| compound | space group | system | method | result |
|---|---|---|---|---|
| SnSF2 | P3m1, #156 | - | r²SCAN+rVV10 | density 4.67 g/cm³; energy above competing phases 149 meV/atom; cohesive energy 3.83 eV/atom |
| Y2Cu4As5 | I4/mmm, #139 | NM calculation | r²SCAN+rVV10 | density 6.94 g/cm³; cohesive energy 4.36 eV/atom; states at Fermi level 0.247 per eV per atom |
| DyAl2PBr6 | P2/c, #13 | - | r²SCAN+rVV10 | density 3.40 g/cm³; energy above competing phases 100 meV/atom |
| MgMo2Se7 | P1, #1 | - | r²SCAN+rVV10 | density 5.52 g/cm³; energy above competing phases 49 meV/atom; cohesive energy 3.98 eV/atom |